Within LDA on r2SCAN+rVV10 geometries, Sr in place of Hf paired with a vacancy of O at the 180° domain wall on (010) in polar orthorhombic (Pca21) Hf0.5Zr0.5O2 (with the tetragonal pattern reversed and the polar layers in register, which is locally Pbca, cations ordered in planes that alternate along c, charge 0, defect at (0, 0, 0) and (0.25, -0.25, -0.25) of the non-polar parent's cell, 3-fold O site, one defect per 53 Å² of wall, wall moving with oxygen crossing the cation plane) (remark: not checked against measurements) is found to have an activation energy for motion of an equal area of pristine domain wall of 0.766 eV.
Within LDA on r2SCAN+rVV10 geometries, N in place of O at the 180° domain wall on (11-20) in R3c LiNbO3 (the Y wall, charge -1, defect at (0.875, 0.25, 0.625) of the non-polar parent's rhombohedral cell, one defect per 82 Å² of wall) (remark: not checked against measurements) is found to have an activation energy for motion of an equal area of pristine domain wall of 0.141 eV.
Within r2SCAN+rVV10, an Sc_Al–O_N complex at the 180° domain wall lying in the (10-10) plane of wurtzite AlN (zigzag inversion domain boundary (IDB*), charge state q = +1, defect at fractional coordinates (0.333, 0.667, 0) and (0.333, 0.667, 0.5) of the non-polar parent cell, one defect per 93 Å² of wall, planar wall motion) (remark: not checked against measurements) is found to have an activation energy for motion of an equal area of pristine domain wall of 3.109 eV.
Within HSE06 on r2SCAN+rVV10 geometries, substitutional fluorine at the O site in the 180° polarization domain wall lying on (010) in Pca2_1 Hf<sub>0.5</sub>Zr<sub>0.5</sub>O<sub>2</sub> (sign change of the tetragonal order parameter at a locally Pbca wall, polar sheets in register, layer-by-layer cation order along c, charge +1 defect at (x, y, z) = (0.25, 0.25, 0.25) of the nonpolar parent cell, 4-fold O site, one every 53 Å² of wall, O crosses the metal plane during wall migration) (remark: not checked against measurements) is found to have an activation energy for motion of an equal area of pristine domain wall of 0.849 eV.
Within r2SCAN+rVV10, tetragonal PbTiO<sub>3</sub>, 180° DW, (100) wall plane, V_Pb at the wall (under SrTiO<sub>3</sub> epitaxial constraint on a and b, charge state -2, defect at (0, 0, 0) in paraelectric-cell coordinates, wall area per defect 65 Å², wall advancing as a flat plane) (remark: not checked against measurements) is found to have an activation energy for motion of an equal area of pristine domain wall of 0.317 eV.
H<sub>i</sub>⁺ bonded to O at the 180° domain boundary on the (100) plane in polar Pca2₁ ZrO<sub>2</sub> (with the tetragonal pattern reversed and the polar layers in register, charge +1, defect at (0.25, 0.25, 0.25) of the non-polar parent's cell, 4-fold O site, one defect per 51 Å² of wall, wall moving with oxygen crossing the cation plane) was studied in r2SCAN on r2SCAN+rVV10 geometries (remark: not checked against measurements), where its activation energy for motion of an equal area of pristine domain wall equals 0.071 eV.
a positively charged hydrogen interstitial bound to N at the 180° domain wall on the (21-30) plane of wurtzite GaN (array of kinks spaced 2.5 cells apart on an IDB*, wall moves as the kinks move, defect of charge +1, wall area 87 Å²/defect) was studied in r2SCAN+rVV10 (remark: not checked against measurements), where its activation energy for motion of an equal area of pristine domain wall equals 1.138 eV.
paired Al_Hf and V_O at the 180° DW on (100) in o-Hf<sub>0.5</sub>Zr<sub>0.5</sub>O<sub>2</sub> (Pca2_1) (charge state +1, 3-fold O site, defect positions (0, 0, 0) and (0.25, -0.25, 0.25) in the cell of the nonpolar parent phase, alternating cation layers along c, tetragonal pattern and polar-layer registry preserved, 1 defect/51 Å² of wall, O atoms stay in their cation tetrahedra as the wall advances) was studied in r2SCAN+rVV10 (remark: not checked against measurements; depends on the cell's width), where its activation energy for motion of an equal area of pristine domain wall equals 0.281 eV.